Calculated properties

[r2SCAN] Ni-doped Σ3 (112)[1-10] symmetric tilt grain boundary in bcc Mo, one solute atom per 0.73 nm² (remark: this method missed its lab check): E_seg,min (from a bulk Mo substitutional site, negative if bound) = -0.43 eV